HISS run on Cd2OSe(110) slab [I-42d], 3.9 Å slab finished: E_vac − E_VBM = 6.95 eV
DFT-HSE06 run on cesium calcium manganese chloride CsCaMnCl6 [C2], I dopant on a Cl site (site 1 of 3), sublattice concentration 1/18 finished: substitution energy E_sub = 0.91 eV
DFT-PBEsol run on indium cobalt titanium selenide InCoTiSe3 [P2_1/m] finished: length of lattice vector a = 8.327 Å, lattice constant b = 3.553 Å, c-axis lattice parameter = 9.150 Å
DFT-r2SCAN run on barium copper nitride Ba2CuN2 [I4/mmm], K dopant on a Ba site, sublattice concentration 1/10 finished: substitution energy E_sub = 2.15 eV
DFT-r2SCAN run on GeSiO4 [Pc] finished: length of lattice vector a = 5.104 Å, lattice constant b = 7.051 Å, c-axis lattice parameter = 5.143 Å, D_calc = 2.959 g/cc, average nearest-neighbor distance ⟨dNN⟩ = 1.658 Å, interaxial angle β in the conventional cell = 92.78 degrees
DFT-PBEsol run on vanadium chromium tin telluride V3CrSnTe8 [R3m], neutral vacant Te site (next to 1 Cr, 1 Sn and 2 V), supercell size: 26 atoms finished: average DOS within approximately ±0.4 eV of the Fermi level = 0.539 states/eV per atom, spin polarization near EF = 53.46 %, M_tot per cell = 16.73 μB, maximum site-projected spin moment = 3.189 μB
DFT-HSE06 run on CuPtBiS3 [P212121], (001) surface, 12.5 Å film finished: calculated smallest direct gap = 1.601 eV
HSEsol run on yttrium cobalt oxide YCo3O6 [C2/m] finished: calculated largest spacing between adjacent energy levels near the Fermi level = 3.984 eV, calculated energy gap between occupied and unoccupied states = 3.984 eV
DFT-HSE06 run on SnGe2Se2Te [Cmc21], (110) surface, 11.4 Å film finished: E_vac − E_VBM = 4.70 eV
HISS run on ordered PdSe0.5S1.5 [P2_1], neutral vacant Se site, supercell size: 24 atoms finished: calculated largest spacing between adjacent energy levels near the Fermi level = 1.132 eV, calculated energy gap between occupied and unoccupied states = 1.132 eV
DFT-r2SCAN run on BSi2P [I-42d], Sb dopant on a P site, sublattice concentration 1/16 finished: calculated largest spacing between adjacent energy levels near the Fermi level = 0.462 eV, calculated energy gap between occupied and unoccupied states = 0.462 eV
PET-OMat-S (machine-learned potential) run on gold tantalum sulfide Au3TaS4 [P-43m] finished: G_Hill = 22.96 GPa, Young's modulus (Voigt–Reuss–Hill average) = 56.92 GPa, stiffness matrix element C11 = 70.30 GPa, stiffness matrix element C12 = 19.51 GPa, stiffness matrix element C44 = 21.46 GPa, max. Γ phonon freq. (computed cell) = 386.9 1/cm
N12-SX run on hexagonal Be3N2(10-10) slab, 9.8 Å slab finished: electron affinity (EA) = 1.56 eV
DFT (LDA) run on Pb3GeSe4 [C2/m] finished: V/N = 27.1 Å3/atom
r2SCAN+rVV10 run on BaYCuNiO5 [P4mm], Ag dopant on a Cu site, sublattice concentration 1/4 finished: average DOS within approximately ±0.4 eV of the Fermi level = 0.271 states/eV per atom, spin polarization near EF = 50.34 %, M_tot per cell = 3.684 μB, maximum site-projected spin moment = 1.147 μB
PET-MAD-S 1.6 (machine-learned potential) run on ScSeS(001) slab [C2/m], 20.2 Å slab finished: surface energy = 0.40 J m-2
DFT-r2SCAN run on zinc tantalum oxide ZnTa2O6 [Imm2] finished: E_form = -2.74 eV per atom
DFT-HSE06 run on cinnabar-type CdTe [P3121] finished: calculated largest spacing between adjacent energy levels near the Fermi level = 0.861 eV, calculated energy gap between occupied and unoccupied states = 0.861 eV [observed: CdTe (zincblende, F-43m): band gap 1.49 eV (298 K, direct)]
DFT-HSE06 run on vanadium nickel silicide V2NiSi2 [C2/m], (001) face, 22.8 Å slab finished: calculated electronic band gap = 0.00 eV
DFT-r2SCAN run on intermetallic FeCoNi3 [P3m1] finished: average DOS within approximately ±0.4 eV of the Fermi level = 0.929 states/eV per atom, spin polarization near EF = -71.04 %, maximum site-projected spin moment = 2.772 μB
DFT-r2SCAN run on Ga2AsSb [P3m1], Al substituting for Ga (next to 4 Sb), 1 in 16 finished: calculated energy gap between occupied and unoccupied states = 0.000 eV
r2SCAN+SOC run on intermetallic AgAl8(001) slab [I4/mmm], 8.0 Å slab finished: average DOS within approximately ±0.2 eV of the Fermi level = 0.447 states/eV per atom
DFT-r2SCAN run on barium silver phosphide BaAg6P2 [P4/mmm], La dopant on a Ba site, sublattice concentration 1/4 finished: average DOS within approximately ±0.4 eV of the Fermi level = 0.302 states/eV per atom
DFT-r2SCAN run on intermetallic SrMg2PtGa [I4mm] finished: V/N = 23.0 Å3/atom
DFT-PBEsol run on intermetallic BaPtNiAl5(100) slab [Imm2], 6.2 Å slab finished: work function Φ = 3.75 eV
PET-OMat-S (machine-learned potential) run on tantalum silicide Ta2Si [I4/mcm], Au dopant on a Si site, sublattice concentration 1/8 finished: substitution energy E_sub = 2.16 eV
DFT-PBEsol run on MnFe2Al3, (101) film, about 8 Å thick ({310} on the underlying cubic axes) finished: work function Φ = 4.23 eV
DFT-r2SCAN run on Ca5Ag [C2/m], (010) surface, 7.7 Å film finished: average nearest-neighbor distance ⟨dNN⟩ = 3.206 Å, film thickness (nucleus to nucleus) = 6.123 Å, shortest interatomic distance d_min = 3.014 Å
HISS run on Fe5Co3PdNi [P4mm], (110) surface, 5.7 Å film finished: magnetic moment = 2.20 μB per atom
DFT-PBEsol run on Al [P31m] (remark: doubtful) finished: average DOS within approximately ±0.4 eV of the Fermi level = 0.458 states/eV per atom
DFT-r2SCAN run on Ba4SrAu2O8 [I4/mmm], neutral Sr interstitial, 30-atom cell, from the pure elements (remark: doubtful) finished: defect formation enthalpy ΔHf = 0.02 eV
DFT-PBEsol run on BaIr2BAs [I4mm] finished: E_form = -0.57 eV per atom